First-principles data

H* + MoF₂* → HF* + MoF* on Si-terminated Mo₅Si₃(110) by r²SCAN+rVV10//rev-vdW-DF2 (remark: this method puts whole depositions too far uphill) -> reaction energy (each species adsorbed separately) 1.18 eV
the reaction SiHF3* → SiHF2* + F* on Pt(111) by r²SCAN+rVV10//rev-vdW-DF2 (remark: not checked against measurements) -> reaction energy (each species adsorbed separately) 0.97 eV